{"formula": "TiAu6In2", "sg": "C2/m", "xc": "DFT (r2SCAN)", "interband ε2 (3 eV)": 15, "interband ε2 (5 eV)": 5.5}
{"formula": "LaIrZn", "sg": "Pnma", "xc": "DFT (r2SCAN)", "interband ε2 (3 eV)": 15, "interband ε2 (5 eV)": 7.9}
{"formula": "CeCr2B6", "sg": "Immm", "xc": "DFT (r2SCAN)", "interband ε2 (3 eV)": 14, "interband ε2 (5 eV)": 9.9}
{"formula": "Ta4Mo3", "sg": "C2/m", "xc": "DFT (r2SCAN)", "interband ε2 (0.5 eV)": 60, "interband ε2 (0.75 eV)": 42, "interband ε2 (1 eV)": 32, "interband ε2 (1.25 eV)": 34, "interband ε2 (1.5 eV)": 27, "interband ε2 (2 eV)": 23}